Calculated properties

DFT-PBE run on Ga3Zr(100) slab (I4/mmm, #139), 3.9 Å thin film finished: surface energy = 1.4 J/m²
DFT-PBE run on CoIrSi2(001) slab (P21, #4), 9.2 Å thin film finished: surface energy = 1.5 J/m²